DFT results

Q: What does r2SCAN give for titanium at the scandium position in ScIn3O6 (scandium indium oxide) [R3] (1 out of 4)?
A: The energy of substitution is 1.98 eV.

Task: estimate the r2SCAN result for Bi substituting for Sn in SnSi7 [Amm2] (1 in 4).
Answer: energy of substitution 1.11 eV

Q: What does r2SCAN+rVV10 give for gallium at the silicon position (site 1 of 2) in Ge2NbSi2Ti3 [Pm] (1 out of 8)?
A: The energy of substitution is 0.20 eV.

Task: estimate the PBEsol result for hafnium at the niobium position in ordered Ta0.5Nb0.5C [P-6m2] (1 out of 8) (remark: doubtful).
Answer: energy of substitution -0.51 eV

Q: What does MACE-MPA-0 (machine-learned potential) give for oxygen at the nitrogen position in ScTaN2 (scandium tantalum nitride) [P6_3/mmc] (1 out of 16)?
A: The energy of substitution is -1.40 eV.

Task: estimate the PBE result for lutetium at the barium position in BaTaO3 (barium tantalum oxide) [Pm-3m] (1 out of 8).
Answer: energy of substitution 2.10 eV

Q: What does PBEsol give for arsenic at the germanium position (next to 3 Ge and 1 Si) in Ge7Si5 [P1] (1 out of 21)?
A: The energy of substitution is 0.59 eV.

Task: estimate the PET-MAD-S 1.6 (machine-learned potential) result for germanium at the antimony position in Ag3SbSe3 [R3c] (1 out of 4) (remark: doubtful: it relaxed to a cell whose proportions differ from the given one's by over 8%).
Answer: energy of substitution 0.46 eV

Task: estimate the PBE result for antimony at the tin position (next to 5 S and 1 Se) in ordered SnS1.5Se0.5 [Ima2] (1 out of 8).
Answer: energy of substitution 0.84 eV

Task: estimate the PBE+D3(BJ) result for germanium at the aluminum position (site 2 of 2) in InGaAl2N4 (indium gallium aluminum nitride) [I-4] (1 out of 8) (remark: doubtful: it includes the strain energy of another functional's geometry).
Answer: energy of substitution 3.74 eV

Task: estimate the PBE+D3(BJ) result for As substituting for P (next to 4 Ga) in Ga3AlP4 [P-4m2] (1 in 16).
Answer: energy of substitution 0.23 eV

Q: What does PBEsol give for silver at the lithium position in Li3NbS4 (lithium niobium sulfide) [P-43m] (1 out of 12)?
A: The energy of substitution is 1.66 eV.

Q: What does r2SCAN+D3(BJ) give for niobium at the tungsten position (next to 3 S and 3 Se) in ordered WS0.5Se1.5 [P3m1] (1 out of 8)?
A: The energy of substitution is -1.13 eV.

Q: What does PBE give for As substituting for S in LiGaS2 [I-42d] (1 in 16)?
A: The energy of substitution is 2.39 eV.

Q: What does PBE give for Cu substituting for Pd in PtPdSi [I-4m2] (1 in 8) (remark: doubtful)?
A: The energy of substitution is 1.05 eV.

Task: estimate the PBE result for fluorine at the oxygen position (site 1 of 2) in Rb3TaO8 (rubidium tantalum oxide) [I-42m] (1 out of 16) (remark: doubtful: it includes the strain energy of another functional's geometry).
Answer: energy of substitution -2.46 eV